Calculated properties

Crystal & Space group & System & Method & Mean density of states in a window of roughly ±0.2 eV centred on E$_F$ [states/eV per atom] \\
\hline
Ta$_4$SnC$_2$P & P$\bar{6}$m2 & (11$\bar{2}$0) face, 8.1 Å film & PBEsol & 0.594 \\